Computed values

Bi2MnFeO6 (R3); RPBE (remark: doubtful: the run may have ended in a false, metastable or unconverged electronic or spin state); net spin moment 0.05 μ_B/atom
CrTiN2 (P4/mmm); PW91; net spin moment 0.60 μ_B/atom
HfFe$_{6}$Ge$_{6}$ (#191), magnetic moments reversed on every other (0001) plane; r²SCAN+rVV10; net spin moment 0.00 μ_B/atom
Sc$_{2}$BiFeO$_{6}$ (#146); GGA-PBEsol; net spin moment 0.50 μ_B/atom